Relaxed structures from a DFT study of C on Sb's site at the Ga core of the 30° Shockley partial in GaSb (F-43m)

They can include metastable forms and reference structures, such as a clean host or a free molecule. Learned potentials proposed many of the starting structures, and made any amorphous part.

The defect in the dipole's cell (CGa288Sb287, charge -1), relaxed in r2SCAN:
576
Lattice="23.1983 -21.2788 1.0439 21.9976 21.2788 -0.9209 0 0 17.3492" pbc="T T T"
Sb 13.512 10.204 -0.388
Ga 31.078 11.059 -0.313
Sb 18.61 6.641 -0.197
Sb 26.138 6.613 -0.16
Ga 21.123 7.511 -0.161
Ga 28.636 7.488 -0.22
Sb 28.598 10.142 -0.228
Sb 21.09 10.167 -0.176
Ga 23.599 11.043 -0.171
Ga 16.043 11.066 -0.249
Sb 16.066 13.728 -0.22
Ga 26.096 14.58 -0.165
Sb 23.72 3.081 -0.073
Ga 18.679 3.987 -0.125
Ga 26.219 3.958 -0.088
Sb 23.594 13.7 -0.134
Ga 18.591 14.6 -0.146
Sb 26.121 17.239 -0.086
Sb 18.65 17.257 -0.056
Ga 21.173 18.151 -0.028
Sb 29.058 -0.435 0.104
Ga 23.843 0.427 0.055
Ga 16.467 0.455 0.06
Sb 14.023 -0.478 0.15
Ga 14.039 -3.143 0.304
Ga 29.053 -3.077 0.277
Sb 31.69 -7.471 0.43
Ga 11.611 -6.83 0.501
Sb 11.63 -4.215 0.508
Sb 34.176 -3.735 0.483
Ga 31.688 0.278 0.47
Sb 9.08 -7.587 0.64
Ga 34.171 -6.451 0.576
Ga 6.608 -3.133 0.772
Ga 36.763 -3.004 0.918
Sb 6.647 -0.453 0.934
Ga 4.208 0.48 1.046
Sb 44.579 -0.46 1.182
Ga 42.097 0.441 1.247
Sb 4.564 3.123 1.304
Sb 36.743 -0.369 1.393
Ga 7.12 3.996 1.374
Sb 7.18 6.659 1.477
Ga 37.26 3.98 1.624
Sb 37.324 6.637 1.656
Ga 9.716 7.517 1.69
Ga 12.251 11.133 1.75
Sb 12.362 3.051 1.831
Sb 34.78 3.075 1.817
Ga 32.361 7.557 1.797
Sb 32.343 10.196 1.826
Ga 14.869 3.987 1.949
Sb 14.811 6.648 1.862
Sb 29.892 6.62 1.938
Sb 17.312 10.183 1.933
Sb 10.368 -0.673 2.004
Ga 29.982 3.964 1.996
Sb 22.381 6.622 2.017
Ga 17.333 7.524 1.956
Ga 24.886 7.498 2.008
Sb 24.847 10.152 1.995
Ga 27.349 11.024 1.952
Ga 19.83 11.056 1.989
Sb 19.839 13.714 2.027
Sb 27.336 13.678 1.985
Ga 22.351 14.594 2.046
Sb 19.949 3.093 2.069
Sb 27.489 3.07 2.071
Ga 22.454 3.968 2.081
Sb 22.399 17.252 2.133
Ga 24.906 18.148 2.111
Sb 25.134 -0.458 2.215
C 32.533 -0.385 2.227
Ga 20.109 0.444 2.244
Ga 27.631 0.406 2.173
Ga 22.762 -17.262 2.348
Sb 17.618 -0.446 2.29
Ga 12.737 0.442 2.263
Sb 20.26 -18.17 2.381
Sb 22.837 -14.603 2.429
Ga 25.349 -13.707 2.44
Ga 22.826 -6.645 2.438
Sb 22.769 -3.99 2.37
Ga 17.756 -3.101 2.396
Ga 25.272 -3.108 2.373
Ga 32.75 -2.419 2.354
Ga 17.818 -13.74 2.493
Sb 17.84 -11.082 2.519
Sb 25.385 -11.043 2.472
Ga 20.339 -10.188 2.472
Ga 27.904 -10.138 2.518
Sb 20.324 -7.532 2.455
Sb 27.92 -7.468 2.492
Ga 15.315 -6.663 2.536
Sb 15.275 -4.007 2.482
Sb 30.416 -3.85 2.46
Ga 30.447 -6.535 2.57
Ga 10.338 -3.264 2.615
Ga 34.341 0.49 2.619
Sb 32.942 -11.079 2.683
Ga 12.85 -10.227 2.66
Sb 12.836 -7.583 2.693
Sb 35.465 -7.462 2.737
Ga 7.828 -6.719 2.827
Sb 7.843 -4.074 2.887
Ga 38.002 -6.629 2.975
Ga 8.11 0.455 2.993
Sb 38.043 -3.973 3.068
Ga 40.589 -3.122 3.16
Sb 3.042 -0.46 3.219
Ga 0.566 0.454 3.284
Sb 40.805 -0.459 3.374
Ga 38.314 0.402 3.45
Sb 8.432 3.073 3.528
Sb 38.529 3.08 3.733
Ga 36.106 7.542 3.84
Ga 31.485 0.233 3.897
Ga 11 3.894 3.922
Ga 33.615 4.137 3.942
Sb 10.995 6.587 3.891
Sb 13.513 10.202 3.946
Sb 33.593 6.748 3.967
Ga 13.515 7.52 4.003
Ga 31.098 11.045 4.022
Sb 31.243 2.976 4.098
Sb 18.603 6.633 4.142
Ga 28.648 7.496 4.114
Sb 28.605 10.151 4.112
Ga 16.039 11.076 4.088
Sb 16.052 13.742 4.117
Sb 16.155 3.097 4.163
Ga 18.673 3.977 4.218
Ga 26.223 3.957 4.222
Sb 26.15 6.614 4.172
Ga 21.117 7.508 4.177
Sb 21.09 10.165 4.16
Ga 23.599 11.045 4.167
Sb 23.605 13.704 4.202
Ga 18.578 14.605 4.196
Ga 26.111 14.587 4.172
Sb 26.157 17.249 4.248
Sb 28.925 -0.446 4.332
Sb 23.726 3.083 4.259
Sb 18.629 17.264 4.287
Ga 21.149 18.153 4.313
Sb 21.404 -0.45 4.401
Ga 23.894 0.432 4.379
Ga 16.301 0.451 4.429
Sb 23.995 -18.16 4.509
Ga 26.517 -17.256 4.524
Ga 21.512 -3.103 4.529
Sb 13.797 -0.473 4.545
Ga 19.01 -17.276 4.565
Sb 19.075 -14.619 4.641
Sb 26.596 -14.597 4.612
Ga 21.575 -13.725 4.604
Sb 21.598 -11.067 4.636
Ga 24.105 -10.178 4.634
Sb 24.094 -7.523 4.614
Ga 19.075 -6.646 4.625
Ga 26.605 -6.639 4.641
Sb 19.02 -3.991 4.562
Sb 26.55 -3.989 4.563
Sb 34.199 -3.739 4.64
Ga 14.012 -3.124 4.646
Ga 29.054 -3.085 4.59
Ga 29.12 -13.707 4.677
Sb 29.163 -11.04 4.699
Ga 16.601 -10.189 4.698
Sb 16.583 -7.538 4.689
Sb 14.118 -11.1 4.792
Ga 31.687 -10.14 4.818
Sb 31.713 -7.457 4.761
Ga 11.549 -6.656 4.848
Ga 34.211 -6.442 4.832
Sb 11.525 -3.983 4.861
Sb 9.075 -7.583 4.979
Ga 6.668 -3.145 5.103
Ga 34.794 0.638 5.117
Ga 36.76 -3.067 5.238
Sb 6.913 -0.476 5.211
Ga 4.411 0.453 5.336
Sb 44.474 -0.454 5.54
Ga 41.981 0.446 5.608
Sb 4.592 3.113 5.63
Sb 37.118 -0.445 5.655
Ga 7.135 3.989 5.691
Sb 7.191 6.656 5.8
Ga 37.316 4.038 5.912
Sb 34.852 3.15 6.034
Sb 37.353 6.68 5.988
Ga 9.723 7.52 6.017
Ga 12.249 11.146 6.075
Sb 12.324 3.033 6.189
Sb 14.799 6.631 6.205
Ga 32.364 7.544 6.173
Sb 32.344 10.187 6.182
Sb 32.653 -0.422 6.331
Ga 29.985 3.897 6.264
Ga 14.85 3.963 6.295
Sb 29.905 6.574 6.255
Ga 17.324 7.514 6.294
Ga 24.889 7.493 6.339
Sb 24.847 10.148 6.331
Sb 17.308 10.176 6.266
Ga 19.828 11.049 6.325
Ga 27.348 11.02 6.292
Sb 27.33 13.673 6.33
Sb 19.958 3.093 6.405
Sb 27.478 3.076 6.399
Ga 22.462 3.968 6.416
Sb 22.384 6.622 6.352
Sb 19.842 13.709 6.357
Ga 22.354 14.594 6.377
Ga 24.915 18.153 6.435
Ga 20.136 0.443 6.544
Ga 27.665 0.427 6.508
Sb 22.407 17.253 6.457
Sb 17.651 -0.45 6.564
Sb 25.16 -0.455 6.557
Sb 20.234 -18.169 6.721
Ga 22.743 -17.268 6.689
Sb 22.775 -3.985 6.712
Ga 17.759 -3.105 6.72
Ga 25.279 -3.106 6.711
Sb 22.82 -14.611 6.766
Ga 17.844 -13.716 6.825
Ga 25.331 -13.715 6.778
Sb 25.368 -11.058 6.807
Ga 20.349 -10.177 6.811
Sb 20.329 -7.523 6.798
Sb 27.888 -7.513 6.825
Ga 22.832 -6.64 6.778
Sb 15.278 -4.013 6.802
Sb 30.388 -3.949 6.791
Ga 32.919 -3.021 6.819
Ga 12.573 0.426 6.765
Sb 17.851 -11.063 6.859
Ga 27.885 -10.171 6.856
Ga 15.32 -6.669 6.86
Ga 30.404 -6.607 6.901
Sb 32.943 -11.076 7.013
Ga 12.85 -10.236 6.96
Sb 12.84 -7.593 6.957
Sb 35.456 -7.446 7.052
Ga 10.308 -3.259 7.14
Ga 7.822 -6.731 7.172
Ga 37.992 -6.627 7.326
Sb 7.819 -4.089 7.261
Sb 38.031 -3.965 7.42
Ga 40.573 -3.109 7.509
Sb 3.091 -0.452 7.475
Ga 7.938 0.482 7.499
Ga 0.608 0.455 7.551
Sb 10.292 -0.665 7.753
Sb 40.727 -0.445 7.782
Ga 38.229 0.487 7.915
Sb 8.392 3.096 7.885
Sb 38.494 3.142 8.083
Sb 10.983 6.596 8.231
Ga 36.107 7.552 8.179
Ga 10.976 3.908 8.27
Ga 33.653 3.965 8.279
Sb 33.632 6.632 8.298
Ga 13.506 7.526 8.338
Sb 13.509 10.207 8.276
Ga 28.652 7.459 8.437
Sb 28.606 10.121 8.441
Ga 31.083 11.049 8.358
Ga 16.04 11.066 8.422
Sb 16.063 13.73 8.447
Ga 31.4 0.442 8.538
Sb 16.175 3.097 8.501
Sb 31.185 3.087 8.485
Sb 18.61 6.641 8.479
Sb 26.146 6.608 8.509
Ga 21.125 7.51 8.515
Sb 21.089 10.167 8.499
Ga 23.599 11.041 8.505
Sb 23.593 13.7 8.541
Ga 18.588 14.601 8.526
Ga 26.096 14.578 8.513
Sb 23.729 3.078 8.596
Ga 18.683 3.987 8.552
Ga 26.227 3.955 8.569
Sb 26.119 17.238 8.59
Sb 18.649 17.259 8.611
Ga 21.172 18.153 8.644
Sb 28.911 -0.457 8.701
Sb 21.376 -0.448 8.743
Ga 23.88 0.425 8.715
Ga 16.47 0.457 8.74
Sb 24.002 -18.163 8.835
Ga 26.524 -17.263 8.849
Sb 14.025 -0.478 8.828
Ga 19.003 -17.272 8.912
Sb 26.596 -14.605 8.939
Ga 21.573 -13.725 8.945
Sb 19.009 -3.985 8.901
Sb 26.561 -3.987 8.898
Ga 21.506 -3.101 8.867
Ga 29.077 -3.106 8.928
Sb 19.072 -14.614 8.983
Ga 29.123 -13.729 9.008
Sb 21.6 -11.067 8.975
Sb 29.157 -11.062 9.035
Ga 16.592 -10.19 9.037
Ga 24.106 -10.18 8.974
Sb 16.569 -7.536 9.03
Sb 24.097 -7.524 8.953
Ga 19.064 -6.641 8.964
Ga 26.608 -6.642 8.978
Ga 14.039 -3.143 8.98
Sb 14.096 -11.075 9.131
Sb 31.691 -7.491 9.101
Sb 34.223 -3.867 9.099
Ga 31.68 -10.167 9.158
Ga 11.612 -6.833 9.175
Ga 34.21 -6.547 9.206
Sb 11.63 -4.217 9.183
Sb 9.082 -7.594 9.314
Ga 6.606 -3.132 9.447
Ga 36.769 -3.034 9.596
Sb 6.643 -0.452 9.607
Ga 4.202 0.48 9.718
Sb 44.578 -0.457 9.848
Ga 42.098 0.445 9.906
Sb 4.561 3.122 9.978
Ga 7.118 3.994 10.048
Sb 36.915 -0.389 10.077
Sb 7.177 6.656 10.152
Ga 37.309 4.048 10.3
Sb 37.351 6.687 10.333
Ga 9.713 7.513 10.364
Ga 12.253 11.114 10.427
Sb 12.361 3.054 10.505
Sb 34.829 3.2 10.507
Sb 14.806 6.657 10.539
Ga 32.374 7.541 10.468
Sb 32.347 10.185 10.498
Ga 14.867 3.993 10.625
Sb 29.901 6.609 10.615
Ga 17.331 7.525 10.63
Sb 17.308 10.184 10.607
Ga 27.358 11.005 10.625
Sb 10.366 -0.673 10.68
Sb 19.958 3.092 10.744
Sb 27.479 3.076 10.749
Ga 29.968 3.952 10.689
Sb 22.388 6.618 10.691
Ga 24.895 7.491 10.683
Sb 24.851 10.146 10.668
Ga 19.827 11.057 10.663
Sb 19.835 13.715 10.701
Sb 27.339 13.665 10.658
Ga 22.348 14.595 10.72
Sb 32.505 -0.43 10.847
Ga 22.466 3.963 10.757
Sb 22.396 17.254 10.807
Ga 24.904 18.149 10.786
Sb 25.154 -0.457 10.9
Ga 12.735 0.443 10.938
Ga 20.133 0.443 10.92
Ga 27.649 0.425 10.868
Ga 22.756 -17.269 11.02
Sb 22.778 -3.985 11.045
Ga 25.286 -3.109 11.05
Sb 17.634 -0.443 10.965
Sb 20.252 -18.169 11.053
Sb 22.828 -14.612 11.102
Ga 25.339 -13.724 11.114
Sb 25.366 -11.066 11.145
Ga 20.349 -10.177 11.147
Sb 20.33 -7.523 11.13
Ga 22.832 -6.639 11.113
Ga 17.759 -3.099 11.069
Ga 17.844 -13.713 11.169
Sb 17.852 -11.062 11.195
Ga 27.882 -10.182 11.192
Sb 27.878 -7.524 11.166
Ga 15.317 -6.663 11.21
Ga 30.394 -6.632 11.246
Sb 15.277 -4.006 11.157
Sb 30.355 -3.976 11.151
Ga 32.864 -3.044 11.198
Ga 12.852 -10.229 11.335
Ga 10.337 -3.265 11.289
Sb 32.939 -11.086 11.358
Sb 12.838 -7.584 11.368
Sb 35.471 -7.489 11.415
Ga 34.801 0.693 11.379
Ga 7.829 -6.723 11.499
Sb 7.841 -4.076 11.56
Ga 38.006 -6.648 11.653
Sb 38.06 -3.989 11.739
Ga 8.106 0.455 11.668
Ga 40.607 -3.128 11.837
Sb 3.037 -0.459 11.893
Ga 0.558 0.453 11.958
Sb 40.88 -0.473 12.068
Ga 38.414 0.393 12.166
Sb 8.431 3.073 12.203
Sb 38.533 3.083 12.412
Ga 36.113 7.551 12.525
Ga 10.998 3.895 12.597
Sb 10.993 6.588 12.568
Sb 13.506 10.212 12.638
Ga 33.636 4.158 12.672
Sb 33.594 6.767 12.658
Ga 13.51 7.527 12.686
Ga 31.099 11.04 12.694
Sb 16.156 3.099 12.835
Sb 18.603 6.634 12.815
Ga 21.119 7.507 12.849
Ga 28.661 7.473 12.808
Sb 28.611 10.134 12.792
Sb 21.09 10.165 12.832
Ga 23.601 11.043 12.839
Ga 16.038 11.071 12.765
Sb 16.052 13.735 12.798
Ga 26.112 14.584 12.842
Sb 23.735 3.081 12.942
Sb 31.223 3.077 12.858
Ga 18.675 3.977 12.89
Ga 26.232 3.955 12.921
Sb 26.156 6.611 12.853
Sb 23.605 13.702 12.874
Ga 18.578 14.601 12.875
Sb 26.156 17.247 12.92
Sb 18.632 17.258 12.97
Ga 21.152 18.151 12.992
Sb 28.844 -0.456 13.099
Sb 21.427 -0.447 13.085
Ga 23.927 0.431 13.078
Ga 31.324 0.406 13.105
Ga 16.303 0.451 13.099
Sb 23.99 -18.162 13.184
Ga 19.014 -17.276 13.245
Ga 26.513 -17.26 13.2
Sb 19.024 -3.988 13.236
Sb 26.554 -3.991 13.243
Ga 21.517 -3.101 13.204
Sb 13.799 -0.472 13.217
Sb 19.08 -14.617 13.319
Sb 26.591 -14.603 13.287
Ga 21.579 -13.725 13.281
Sb 21.598 -11.067 13.313
Ga 24.104 -10.181 13.311
Sb 24.09 -7.525 13.292
Ga 19.079 -6.642 13.301
Ga 26.601 -6.645 13.32
Ga 14.011 -3.124 13.319
Ga 29.067 -3.102 13.295
Ga 29.115 -13.718 13.354
Sb 29.154 -11.054 13.376
Ga 16.606 -10.184 13.376
Sb 16.586 -7.533 13.365
Sb 31.695 -7.489 13.443
Sb 34.238 -3.865 13.433
Sb 14.122 -11.093 13.471
Ga 31.679 -10.164 13.499
Ga 11.549 -6.658 13.522
Ga 34.215 -6.544 13.545
Sb 11.525 -3.985 13.535
Sb 9.075 -7.586 13.65
Ga 6.667 -3.146 13.776
Ga 36.809 -3.081 13.913
Sb 6.91 -0.476 13.885
Ga 34.875 0.669 13.904
Ga 4.407 0.454 14.011
Sb 44.49 -0.458 14.231
Ga 42.004 0.444 14.314
Sb 4.591 3.114 14.305
Sb 37.186 -0.468 14.354
Ga 7.134 3.989 14.368
Sb 7.19 6.656 14.478
Ga 37.336 4.046 14.602
Sb 37.363 6.686 14.671
Ga 9.722 7.518 14.697
Sb 34.869 3.188 14.769
Ga 12.242 11.155 14.78
Sb 12.323 3.033 14.862
Sb 14.799 6.631 14.88
Ga 32.355 7.56 14.862
Sb 17.309 10.175 14.942
Sb 32.341 10.198 14.861
Ga 14.85 3.962 14.969
Sb 22.384 6.623 15.026
Sb 29.904 6.576 14.98
Ga 17.325 7.513 14.968
Ga 24.888 7.494 15.017
Sb 24.847 10.149 15.005
Ga 19.829 11.048 14.999
Ga 27.348 11.021 14.963
Sb 19.844 13.706 15.034
Sb 27.33 13.674 15.001
Sb 19.957 3.094 15.078
Sb 27.481 3.073 15.105
Ga 29.99 3.896 15.056
Ga 22.461 3.968 15.094
Ga 22.356 14.592 15.051
Sb 22.408 17.25 15.134
Ga 24.916 18.152 15.109
Sb 17.649 -0.451 15.233
Ga 20.132 0.443 15.214
Sb 25.17 -0.451 15.287
Sb 32.771 -0.34 15.29
Ga 27.681 0.427 15.297
Sb 20.237 -18.169 15.402
Ga 22.746 -17.267 15.367
Sb 22.822 -14.61 15.445
Sb 22.773 -3.984 15.387
Ga 17.759 -3.105 15.393
Ga 25.275 -3.104 15.391
Ga 12.573 0.426 15.437
Ga 17.851 -13.71 15.503
Ga 25.333 -13.714 15.455
Sb 17.855 -11.059 15.536
Sb 25.369 -11.056 15.484
Ga 20.352 -10.175 15.489
Ga 27.886 -10.167 15.532
Sb 20.331 -7.521 15.475
Sb 27.889 -7.507 15.503
Ga 15.321 -6.667 15.536
Ga 22.833 -6.638 15.457
Sb 15.278 -4.012 15.476
Sb 30.388 -3.936 15.497
Ga 32.913 -2.982 15.525
Ga 12.85 -10.234 15.639
Sb 12.84 -7.591 15.633
Ga 30.405 -6.596 15.578
Sb 32.941 -11.077 15.698
Sb 35.444 -7.43 15.79
Ga 7.822 -6.731 15.843
Ga 10.308 -3.259 15.814
Sb 7.819 -4.089 15.933
Ga 37.995 -6.636 16.009
Sb 38.033 -3.979 16.112
Ga 40.576 -3.113 16.192
Sb 3.097 -0.454 16.155
Ga 0.617 0.455 16.239
Ga 7.937 0.481 16.173
Sb 10.292 -0.665 16.425
Sb 40.729 -0.451 16.48
Ga 38.216 0.452 16.644
Sb 8.393 3.095 16.559
Sb 38.497 3.114 16.767
Ga 10.977 3.906 16.946
Sb 10.984 6.594 16.909
Ga 36.102 7.549 16.859
Ga 33.628 3.995 16.999
Sb 33.621 6.651 16.982
Ga 13.508 7.522 17.017
Sb 31.228 2.958 17.24
Sb 16.174 3.094 17.172
Sb 21.35 -0.45 17.421
Sb 24.007 -18.161 17.513
Ga 26.527 -17.259 17.526
Ga 21.499 -3.103 17.542
Ga 19.001 -17.28 17.595
Sb 26.6 -14.6 17.616
Ga 21.572 -13.726 17.624
Sb 24.102 -7.521 17.631
Ga 19.061 -6.643 17.64
Sb 19.004 -3.988 17.575
Sb 26.552 -3.981 17.572
Sb 19.071 -14.62 17.661
Ga 29.125 -13.72 17.686
Sb 21.601 -11.068 17.652
Sb 29.16 -11.05 17.712
Ga 16.59 -10.191 17.714
Ga 24.108 -10.176 17.652
Sb 16.567 -7.537 17.705
Ga 26.613 -6.632 17.659
Sb 14.095 -11.078 17.809
Ga 31.681 -10.153 17.838
